First-principles data

According to DFT-HSE06, a Si dangling bond (backed by two O and one Si) with added SH near the interface of SiO2 on Si0.75Ge0.25(110) strained to Si (d_int = 1.4 Å (in a-SiO₂, from interface #1)) (remark: one site in one model; the site was built around H, so may be tight; a lower structure may be missing; its depth differs with its charge; not checked against measurements) has a passivation reaction energy (negative if exothermic) exchanging atoms with orthorhombic S8 and H2 molecules (Fermi level at mid-gap of Si0.75Ge0.25) of -1.62 eV and a passivation energy E_pass (H₂S in, 1/2 H₂ out, negative = exothermic) at midgap Fermi level of Si₀.₇₅Ge₀.₂₅ of -1.20 eV.
At the HISS level, an As dangling bond (backed by two Ga and one Al) with added SH near the interface of Al2O3 on As-terminated GaAs(001) (depth 1.0 Å in GaAs from interface 2, between its lower As-terminated (001) face and Al₂O₃) (remark: one site in one model; the site was built around H, so may be tight; a lower structure may be missing; the passivant also bonds to other atoms; not checked against measurements) shows a passivation reaction energy (negative if exothermic) exchanging atoms with orthorhombic S8 and H2 molecules (Fermi level at mid-gap of GaAs) of 0.02 eV and a passivation energy E_pass (H₂S in, 1/2 H₂ out, negative = exothermic) at midgap Fermi level of GaAs of 0.52 eV.
According to HISS, an O vacancy with added SH near the interface of amorphous SiO2 on amorphous InGaZnO4 (0.8 Å into the amorphous InGaZnO4 from interface 1) (remark: one site in one model; a lower structure may be missing; the passivant doesn't stay bonded at the defect; includes a wider rearrangement of the stack; an unsure charge correction; not checked against measurements) has a passivation reaction energy (negative if exothermic) exchanging atoms with orthorhombic S8 and H2 molecules (Fermi level at mid-gap of amorphous InGaZnO4) of -2.98 eV and a reaction energy of passivation by H₂S with release of 1/2 H₂, Fermi level at midgap of amorphous InGaZnO₄ (negative = exothermic) of -2.48 eV.